DFT results

According to r2SCAN, a neutral Se-on-Mg antisite defect (Se(Mg)) in MgCdSe2 (P3m1) (36-atom cell) has an average outward displacement of the defect's nearest neighbors of 0.125 Å and a maximum change in position of a host atom of 0.170 Å.
According to PBE, RuCuAl4 (P4/mmm) has an average DOS within approximately ±0.4 eV of the Fermi level of 0.382 states/eV per atom, a G_Hill of 52.52 GPa, a VRH Young's modulus of 135.4 GPa, a C11 of 193.2 GPa, a C12 of 36.79 GPa and a C13 of 62.42 GPa.
At the PBEsol level, the (1 0 0) surface of KCoMnAs2 (I-4m2) (5.7 Å film) (remark: doubtful) shows a spin polarisation near the Fermi level of 0.49 %.
According to revTPSS, the (10-10) surface of SnSi3 (P-3m1) (14.0 Å film, hydrogen-capped) has an ionization energy of 4.24 eV.
At the WC level, the (1 1 1) surface of alpha-aluminum (6.9 Å film) (remark: doubtful: it includes the strain energy of another functional's geometry) shows a γ_surf of 0.89 J m⁻². When Al (Fm-3m) is measured, the mean surface energy is 0.98 J/m² (solid-vapor surface).
According to PBEsol, Sc2AlBiO6 (R3) has a density ρ of 6.093 g/cm3, a nearest-neighbor distance averaged over all atoms of 2.004 Å, a length of lattice vector a of 5.345 Å, a cell length c of 13.94 Å, a mean Sc–neighbor distance (6 nearest neighbors) of 2.124 Å and a mean Al–neighbor distance (6 nearest neighbors) of 1.939 Å.
At the LDA level, a sheet of Ge2PbC3 (P3m1) (2 layers) shows an average DOS within approximately ±0.2 eV of the Fermi level of 0.176 states/eV per atom.
According to PBE, Cd4SeS2Te (Pm) has an enthalpy of formation of -0.57 eV atom⁻¹.
According to PBEsol, Cd substituting for Al in RhCuAl4 (I422) (1 in 16) has an average DOS within approximately ±0.4 eV of the Fermi level of 0.422 states/eV per atom.
At the r2SCAN level, a neutral Be vacancy (14-fold site) in Be12Ti (I4/mmm) (52-atom cell, Be-rich) shows a ΔE_f of 1.67 eV.
According to r2SCAN+rVV10, a P-on-O substitution (P(O)) (site 4 of 4) in Y2TaNbO8 (C2) (1 in 16) has a total magnetization of the cell of 1 Bohr magnetons and a largest atomic spin magnetic moment of 0.332 Bohr magnetons.
At the LDA level, Si3C2Ge (I-4m2) shows an average DOS within approximately ±0.4 eV of the Fermi level of 0.195 states/eV per atom.
According to rev-vdW-DF2, a Br-on-Te substitution (Br(Te)) in 2H-molybdenum ditelluride (1 in 16) has a length of lattice vector a of 3.516 Å, a cell length c of 14.10 Å, an average distance from the dopant site to its 3 nearest neighbors of 2.610 Å and a relative change in mean atomic volume of -0.634 %.
At the LAK level, a Sb-on-Si substitution (Sb(Si)) (site 1 of 5) in GeSi5C5Sn (P3m1) (1 in 15) shows an average DOS within approximately ±0.4 eV of the Fermi level of 0.174 states/eV per atom.
At the MACE-MPA-0 (machine-learned potential) level, a neutral missing Se atom (v(Se)) (site 2 of 3) in Mg4SSe3 (R3m) (32-atom cell, from the pure elements) shows a ΔE_f of 4.44 eV.
At the PBEsol level, the (1 0 0) surface of Co4Pt2Ni (C2/m) (8.5 Å film) shows a nearest-neighbor distance averaged over all atoms of 2.414 Å, a film thickness (nucleus to nucleus) of 7.312 Å and a smallest interatomic separation of 2.322 Å.
At the r2SCAN+rVV10 level, a two-dimensional structure of B2O3 (boron oxide) (R-3c) (2 layers) shows a nearest-neighbor distance averaged over all atoms of 1.367 Å, a vertical distance between the top and bottom atoms of 3.029 Å and an average layer-to-layer distance of 3.010 Å.
According to r2SCAN, GeSnSi4N8 (Pm) has a conduction-band effective mass of 0.42 m0.
According to PET-OMAD-S (machine-learned potential), a neutral missing N atom (v(N)) (next to 6 Sc) in Sc5InN6 (C2/m) (36-atom cell, from the pure elements) has a ΔE_f of 4.08 eV.
According to PBE, a neutral missing Nb atom (v(Nb)) in NbMoN2 (P-6m2) (36-atom cell) has an average DOS within approximately ±0.4 eV of the Fermi level of 0.436 states/eV per atom.
According to SevenNet-0 (machine-learned potential), a neutral missing Si atom (v(Si)) in Ta2Si (ditantalum silicide) (I4/mcm) (24-atom cell, Si-rich) has a ΔE_f of 2.87 eV.
According to r2SCAN, a neutral Ge-on-Si antisite in Pt4GeSi (C2/m) (24-atom cell, from the pure elements) (remark: doubtful: it includes the strain energy of another functional's geometry) has a ΔE_f of 1.08 eV.
At the HSE06@PBE level, the (010) surface of Ge2SeTe (Cm) (8.1 Å film) shows a theoretical minimum direct energy gap of 1.415 eV.
At the PBE level, the (1 0 1) surface of Zr4CuHg (P4/mmm) (12.4 Å film) shows a γ_surf of 1.67 J m⁻².
At the PBE level, Sr2ZrTiO6 (Fm-3m) shows a density ρ of 5.124 g/cm3, a nearest-neighbor distance averaged over all atoms of 2.161 Å, a length of lattice vector a of 8.102 Å, a mean Ti–neighbor distance (6 nearest neighbors) of 1.972 Å and a mean Zr–neighbor distance (6 nearest neighbors) of 2.079 Å.
At the SevenNet-l3i5 (machine-learned potential) level, CoZnTe2 (P-3m1) (remark: without LO-TO splitting) shows a highest Γ-point phonon frequency of 141 cm⁻¹.
At the PBEsol level, Li2ScAg2 (C2/m) shows an average DOS within approximately ±0.4 eV of the Fermi level of 0.459 states/eV per atom.
At the r2SCAN level, an In-on-Si substitution (In(Si)) in Ti2SiGe (Pmmm) (1 in 8) shows a substitution energy E_sub of 1.02 eV.
According to PBEsol, a neutral missing Cu atom (v(Cu)) in LiYCu4 (F-43m) (24-atom cell, from the pure elements) has a ΔE_f of 1.21 eV.
According to PBEsol, the (0 0 1) surface of Sc2GaN3 (I4/mmm) (13.2 Å film) has a nearest-neighbor distance averaged over all atoms of 2.117 Å, a film thickness (nucleus to nucleus) of 10.80 Å and a smallest interatomic separation of 2.087 Å.
According to PBE, the neutral S self-interstitial (S(i)) in ZrTiS4 (P2_1/m) (24-atom cell, from the pure elements) (remark: doubtful: it includes the strain energy of another functional's geometry) has a ΔE_f of 2.22 eV.
According to revPBE+D3(BJ), the (1 0 0) surface of GaAl4P5 (I-4m2) (3.9 Å film) has an electron affinity χ of 3.66 eV.